monoclinic HfO2 (P21/c), Sn on Hf's site next to Ta on Hf's site, net spin 1 μB at charge -2 and 2 μB at charge -3 by HSE06 (remark: the pair isn't bound at some charges; the host also self-traps holes; such values missed their lab check) -> spectral width of the emission at T = 0 K (h⁺ capture, initial q = -3) 0.50 eV
wurtzite aluminum nitride (P6_3mc), pair made of a Mg-for-Al substitution and an Al vacancy defect (Mg_Al–Vac_Al), net spin 2 μB at charge 0 and 3 μB at charge -1 by HSE06 (remark: the spin is unsure; may be a broken-symmetry spin state; such values missed their lab check) -> 0 K emission peak width (FWHM) for capture of a CBM electron by the 0 charge state 0.44 eV, spectral width of the emission at T = 0 K (h⁺ capture, initial q = -1) 0.45 eV